crystal  symmetry  system  method  remark  result
HfO2 (amorphous, bare surface)  -  reaction [C2H6N]* + MoCl5 → Cl* + [C2H6N]MoCl4* at a full inhibitor layer of (dimethylamino)trimethylsilane (bound by SiMe3(NMe2) → SiC3H9* + C2H6N*; 0.8 per nm²), 1.19 nm² cell, gas at 10 Pa  transition-state theory on optB88-vdW//r²SCAN+rVV10  not checked against measurements; from a constrained structure, not a true saddle; one patch of a glass that a learned potential made; the true top may be higher; with estimated vibrations  Ea(from adsorbed state, 400 °C) in the Arrhenius rate law 1.88 eV; log10 of the rate constant from the adsorbed state in s⁻¹ at 400 °C -0.8; log10 of the back-reaction rate constant in s⁻¹ at 400 °C -2.2; log10 of the reaction probability at 400 °C 0.0
Al6Re  Cmcm, No. 63  oxygen interstitial  RPBE + defect scattering theory  not checked against measurements; only the initial slope, as a whole at.% may add far less  Δρ0,avg/c in the dilute limit 19.8 μΩ cm per at.%
a-InGaZnO4 (cooling rate 270 K/ps)  -  O atom (neighbours In at 2.10 Å (which has 4 O), In at 2.15 Å (5 O), In at 2.18 Å (5 O), Zn at 2.38 Å (5 O); 2.52 Å from the defect) at interstitial H (charge 0; as H on metal; nearest metals Zn at 1.8 Å, In at 2.1 Å, In at 2.7 Å, Ga at 3.2 Å and In at 3.5 Å)  r²SCAN  a learned potential made the glass; the structure isn't a minimum in HSE06; this form is never the stable one in HSE06  integrated s spin density within the atom's PAW sphere 0.003 electrons; p spin population ρp inside the atom's PAW sphere 0.117 electrons
diamond cubic silicon  -  substitutional copper atom, charge 0, spin 1/2, about Cs symmetry, nucleus: Si with 4 Si at 2.34 to 2.36 Å, 2.34 Å from the atom with the most spin, mean of 2 alike  HSE06  not the lowest state that a search found; not HSE06's ground state; may be spin-contaminated; sensitive to the k-mesh; the isotropic part lacks core polarization  A_iso(²⁹Si) -8.59 MHz; anisotropic HF interaction constant b for ²⁹Si (defined by A∥ = a + 2b) -4.51 MHz